First-principles data

* Mn2TaO3F3 (P21): r2SCAN+U maximum local moment m_max 4.16 μB, volume magnetization μ0M 0.00 T, energetic preference for ferromagnetism over the lowest-lying alternative ordering -19.2 meV per magnetic atom
* Ca4LaMg4In (P4/mmm): DFT (PBE) maximum local moment m_max 0.10 μB, volume magnetization μ0M 0.01 T, absolute value of the spin polarization at EF 6 %, energetic preference for ferromagnetism over the lowest-lying alternative ordering 2 meV per magnetic atom
* Hf3Ta5V16 (P-43m, cubic): DFT (r2SCAN) (remark: the magnetic order is undecided) maximum local moment m_max 0.25 μB, volume magnetization μ0M 0.17 T, absolute value of the spin polarization at EF 39 %, energetic preference for ferromagnetism over the lowest-lying alternative ordering 3 meV per magnetic atom
* CaCdUF8 (I-4m2, tetragonal): DFT (r2SCAN) (remark: the magnetic order is undecided) maximum local moment m_max 1.71 μB, volume magnetization μ0M 0.14 T, energetic preference for ferromagnetism over the lowest-lying alternative ordering 0.0 meV per magnetic atom
* Rb2LiFeF6 (Fm-3m, cubic): DFT (r2SCAN) maximum local moment m_max 4.03 μB, volume magnetization μ0M 0.00 T, energetic preference for ferromagnetism over the lowest-lying alternative ordering -2 meV per magnetic atom
* TiPdAl (Cmcm, orthorhombic): DFT (PBE) maximum local moment m_max 0.76 μB, volume magnetization μ0M 0.25 T, absolute value of the spin polarization at EF 15 %, energetic preference for ferromagnetism over the lowest-lying alternative ordering 8 meV per magnetic atom
* Cu3O2(ClO4)2 (R-3m, rhombohedral): r2SCAN+rVV10 (remark: the magnetic order is undecided) maximum local moment m_max 0.64 μB, volume magnetization μ0M 0.18 T, energetic preference for ferromagnetism over the lowest-lying alternative ordering 0.0 meV per magnetic atom
* Mn6As2Se3 (R3m): r2SCAN+rVV10 maximum local moment m_max 4.33 μB, volume magnetization μ0M 0.00 T, energetic preference for ferromagnetism over the lowest-lying alternative ordering -331 meV per magnetic atom
* Ba2EuCu4O8 (Cmmm): DFT (r2SCAN) maximum local moment m_max 6.04 μB, volume magnetization μ0M 0.00 T, absolute value of the spin polarization at EF 0.0 %, energetic preference for ferromagnetism over the lowest-lying alternative ordering -84 meV per magnetic atom
* PbMnF6 (R-3m): r2SCAN+U maximum local moment m_max 2.49 μB, volume magnetization μ0M 0.00 T, energetic preference for ferromagnetism over the lowest-lying alternative ordering -1 meV per magnetic atom
* LiAg2F4 (C2/c, monoclinic): DFT (r2SCAN) (remark: the magnetic order is undecided) maximum local moment m_max 0.34 μB, volume magnetization μ0M 0.00 T, absolute value of the spin polarization at EF 0.0 %, energetic preference for ferromagnetism over the lowest-lying alternative ordering -1 meV per magnetic atom
* AgMn2F5 (Imm2, orthorhombic): r2SCAN+U maximum local moment m_max 4.27 μB, volume magnetization μ0M 0.00 T, energetic preference for ferromagnetism over the lowest-lying alternative ordering -9 meV per magnetic atom